At the RPBE//r2SCAN+rVV10 level, the ligand transfer F* + SiCl(CH3)3 → Cl* + SiF(CH3)3, which hands Cl to a top Al atom (originally bonded to 2 O and 2 F) on a-Al2O3 surface, F surface density 7.2 nm⁻² (1.11 nm² slab cell) (remark: not checked against measurements; one patch of a glass that a learned potential made; the surface is metastable, as it has a lower form) shows an energy of the most strongly bound state found relative to the separated reactants of -0.54 eV and an E(separated products) − E(most strongly bound state found) of 0.49 eV. According to G0W0@ωB97X-D3(BJ)//ωB97X-D3(BJ), gaseous AsH(OMe) (name: hydrido(methoxo)arsenic) (remark: not checked against measurements) has an ionization energy of occupied level 13, counted from the highest, degenerate levels grouped of 31.1 eV.